Q: What does PBEsol give for the point defect V_{Sc}^0 in Sc6O [#162] (in the scandium-rich limit, using a cell of 28 atoms)?
A: The formation energy is 2.18 eV.

Task: estimate the HSE06 result for the point defect V_{In}^0 (site 1 of 2) in GaIn6Ca [#123] (32-atom supercell, referenced to the pure elements) (remark: doubtful: it includes the strain energy of another functional's geometry).
Answer: formation energy 0.69 eV

Task: estimate the PET-OMAD-S (machine-learned potential) result for the point defect Zn_{In} in InPd6Sb [#187] (substitution level 1/6).
Answer: substitution energy 0.43 eV

Q: What does HISS give for the (0 0 1) surface plane of BeRbI3 [#12] (18.0 Å thick film)?
A: The electron affinity is 1.41 eV.